DFT results

Calculations on a neutral vacancy on the iridium sublattice in IrRh7 in Fm-3m, #225 (32-atom host supercell, Rh-rich regime) with MACE-MPA-0 (machine-learned potential) yield an E_form of 1.78 eV.
Calculations on a neutral vacancy on the scandium sublattice in ScTi2PtN in I4/mcm, #140 (30-atom cell, chemical potentials of the pure elements) with DFT-HSE06 (remark: doubtful: it includes the strain energy of another functional's geometry) yield an E_form of 4.20 eV.
Calculations on a neutral Ca vacancy (13-fold site) in Ca3Cu4Si2 in C2/m (27-atom cell, from the pure elements) with r2SCAN+rVV10 yield an E_form of 2.65 eV.
Calculations on a neutral interstitial argon atom in ordered Cs1.5Rb0.5AgBi in Pm, #6 (32-atom cell, chemical potentials of the pure elements) with DFT-r2SCAN yield an E_form of 0.79 eV.
With BEEF-vdW, we obtain for a neutral strontium antisite on the calcium site in SrCa2Al in P4/mmm, #123 (32-atom cell, chemical potentials of the pure elements) (remark: doubtful: it includes the strain energy of another functional's geometry) an E_form of 0.04 eV.
Calculations on neutral interstitial hafnium in HfTiN in C2/m, #12 (36-atom cell, chemical potentials of the pure elements) with SOGGA11 (remark: doubtful: it includes the strain energy of another functional's geometry) yield an E_form of 9.15 eV.
With BEEF-vdW, we obtain for a neutral lanthanum antisite on the nickel site in LaIr3Ni2 in P6/mmm, #191 (36-atom cell, chemical potentials of the pure elements) (remark: doubtful: it includes the strain energy of another functional's geometry) an E_form of 2.50 eV.
With DFT-r2SCAN, we obtain for a neutral vacancy on the cadmium sublattice (site 3 of 3) in Cd3Zn4Te7 in P1, #1 (42-atom cell, chemical potentials of the pure elements) an E_form of 2.77 eV.
With DFT-r2SCAN, we obtain for a neutral Mg-on-Y antisite in MgY3N in Pm-3m (40-atom cell, from the pure elements) an E_form of 1.01 eV.
With DFT-HSE06, we obtain for a neutral La vacancy in La2Ir4AlSn3 in P-4m2 (30-atom cell, from the pure elements) (remark: doubtful: it includes the strain energy of another functional's geometry) an E_form of 4.68 eV.
With DFT-HSE06, we obtain for a neutral vacancy on the hafnium sublattice in ordered Hf0.5Zr0.5Ge in R-3m, #166 (52-atom cell, chemical potentials of the pure elements) (remark: doubtful: it includes the strain energy of another functional's geometry) an E_form of 4.58 eV.
Calculations on a neutral antimony antisite on the indium site in ordered In0.25Ga0.5Al0.25Sb in Amm2, #38 (32-atom cell, chemical potentials of the pure elements) with DFT-PBEsol yield an E_form of 1.49 eV.
With PET-OMat-S (machine-learned potential), we obtain for a neutral Cd vacancy (site 2 of 3) in Cd3Zn5S4Se4 in P3m1 (48-atom cell, from the pure elements) an E_form of 2.32 eV.
Calculations on a neutral vacancy on the hafnium sublattice (site 3 of 3) in Hf3TaNb3C7 in Cm, #8 (42-atom cell, chemical potentials of the pure elements) with SevenNet-0 (machine-learned potential) yield an E_form of 5.56 eV.
With SevenNet-l3i5 (machine-learned potential), we obtain for a neutral tin antisite on the selenium site (next to 2 Hf and 1 Sn) in a sheet of HfSn2S3Se3 (27-atom cell, chemical potentials of the pure elements) an E_form of 1.45 eV.
With DFT-HSE06, we obtain for a neutral vacancy on the tellurium sublattice in a sheet of ZrTeS4 (36-atom cell, chemical potentials of the pure elements) (remark: doubtful: it includes the strain energy of another functional's geometry) an E_form of 3.40 eV.